* HfPdSi (space group Pnma), (010) surface, 3.9 Å film: HSE06 computed band gap 0.00 eV
* monoclinic Te2Se (space group C2, no. 5): PBEsol shortest distance between two atoms 2.706 Å